{"compound": "TlAlSiO4", "space_group": "Pnma", "method": "r2SCAN meta-GGA", "ρ [g/cc]": 5.10, "E_hull (compound itself excluded from the hull) [meV atom⁻¹]": -35, "E_coh [eV atom⁻¹]": 5.81}
{"compound": "Ti3AlSi3O12N", "space_group": "R3", "method": "r2SCAN meta-GGA", "ρ [g/cc]": 3.70, "E_hull (compound itself excluded from the hull) [meV atom⁻¹]": 73, "E_coh [eV atom⁻¹]": 6.50}
{"compound": "antimony nitride", "space_group": "R3m", "method": "r2SCAN meta-GGA", "ρ [g/cc]": 5.75, "E_coh [eV atom⁻¹]": 3.02}
{"compound": "Lu2Sc3Ge3", "space_group": "P63/mcm", "method": "GGA-PBEsol", "ρ [g/cc]": 7.01, "E_hull (compound itself excluded from the hull) [meV atom⁻¹]": 47, "D(EF) [per eV per atom]": 0.52}